DFT results

* water-solvated [Ta(CHO2)(OH)4(H2O)] complex, distorted octahedral, singlet, ligand bound by 1 carboxyl O; ligand, in any protonation state: formate: ωB97M-V/SMD//B3LYP-D4 with no outer waters WBI(Ta–O_carboxyl) 0.47, lowest Wiberg index between tantalum and a hydroxo ligand 0.88, max. WBI(Ta–OH) 0.95, WBI for the Ta–O_water bond 0.30